DFT results

According to DD-RSH-CAM, interstitial Li in 2H-MoTe2 (P63/mmc) has a distance from the Li atom to its nearest neighbour, Te (charge 0) of 2.73 Å.